Relaxed structures from a DFT study of the reaction Rh(hfac)(CO)2* + O* → Rh(CO)2* + CF3C(O)2CHC(CF3)O* on Rh(111) precovered with 7.6 O per nm²

They can include metastable forms and reference structures, such as a clean host or a free molecule. Learned potentials proposed many of the starting structures, and made any amorphous part.

A slab (O12Rh100), relaxed in rev-vdW-DF2 with the first 50 atoms held:
112
Lattice="13.4753 0 0 -6.7377 11.67 0 0 0 25" pbc="T T F"
Rh 0 1.556 6
Rh 2.695 1.556 6
Rh 5.39 1.556 6
Rh 8.085 1.556 6
Rh 10.78 1.556 6
Rh -1.347 3.89 6
Rh 1.348 3.89 6
Rh 4.043 3.89 6
Rh 6.738 3.89 6
Rh 9.433 3.89 6
Rh -2.695 6.224 6
Rh 0 6.224 6
Rh 2.695 6.224 6
Rh 5.39 6.224 6
Rh 8.085 6.224 6
Rh -4.043 8.558 6
Rh -1.347 8.558 6
Rh 1.348 8.558 6
Rh 4.043 8.558 6
Rh 6.738 8.558 6
Rh -5.39 10.892 6
Rh -2.695 10.892 6
Rh 0 10.892 6
Rh 2.695 10.892 6
Rh 5.39 10.892 6
Rh 1.348 0.778 8.2
Rh 4.043 0.778 8.2
Rh 6.738 0.778 8.2
Rh 9.433 0.778 8.2
Rh 12.128 0.778 8.2
Rh 0 3.112 8.2
Rh 2.695 3.112 8.2
Rh 5.39 3.112 8.2
Rh 8.085 3.112 8.2
Rh 10.78 3.112 8.2
Rh -1.347 5.446 8.2
Rh 1.348 5.446 8.2
Rh 4.043 5.446 8.2
Rh 6.738 5.446 8.2
Rh 9.433 5.446 8.2
Rh -2.695 7.78 8.2
Rh 0 7.78 8.2
Rh 2.695 7.78 8.2
Rh 5.39 7.78 8.2
Rh 8.085 7.78 8.2
Rh -4.043 10.114 8.2
Rh -1.347 10.114 8.2
Rh 1.348 10.114 8.2
Rh 4.043 10.114 8.2
Rh 6.738 10.114 8.2
Rh 8.087 0.008 10.338
Rh -4.042 7.001 10.346
Rh -2.705 9.337 10.349
Rh -0.003 9.335 10.33
Rh 2.7 9.333 10.342
Rh -0.001 0.012 10.367
Rh 2.679 0.015 10.388
Rh 5.381 0.014 10.352
Rh 10.791 0.007 10.374
Rh -1.339 2.331 10.367
Rh 1.339 2.341 10.403
Rh 4.024 2.333 10.391
Rh 6.738 2.348 10.353
Rh 9.438 2.34 10.381
Rh -2.68 4.664 10.362
Rh -0.005 4.655 10.392
Rh 2.687 4.655 10.393
Rh 5.382 4.663 10.361
Rh 8.086 4.669 10.384
Rh -1.345 6.992 10.36
Rh 1.353 6.99 10.355
Rh 4.046 6.99 10.378
Rh 6.733 7.003 10.384
Rh 5.395 9.338 10.379
Rh -5.385 9.352 10.357
Rh 8.071 1.495 12.513
Rh -1.347 8.564 12.505
Rh 1.324 8.625 12.513
Rh 3.984 8.58 12.516
Rh -2.639 10.871 12.514
Rh -0.009 10.887 12.508
Rh 2.628 10.861 12.508
Rh 5.423 1.462 12.565
Rh 10.696 1.493 12.645
Rh 9.401 3.869 12.623
Rh -2.598 6.263 12.582
Rh -0.039 6.314 12.562
Rh 2.664 6.334 12.636
Rh 6.706 8.546 12.624
Rh -3.953 8.617 12.572
Rh 5.298 10.837 12.646
Rh 2.737 1.502 12.666
Rh 6.795 3.825 12.651
Rh -1.387 3.902 12.664
Rh 5.382 6.284 12.65
Rh 8.141 6.26 12.69
Rh -5.366 10.856 12.654
Rh 1.334 3.937 12.833
Rh 4.089 3.899 12.799
Rh -0.017 1.517 12.908
O 6.739 5.431 13.82
O 9.581 5.486 13.819
O 8.198 7.898 13.811
O 6.672 10.063 13.844
O 1.488 0.656 13.922
O 11.939 0.659 13.908
O 5.519 2.907 13.864
O 2.739 3.035 13.902
O 10.672 3.059 13.85
O -0.097 3.202 13.943
O 4.019 5.613 13.878
O 1.238 5.682 13.877
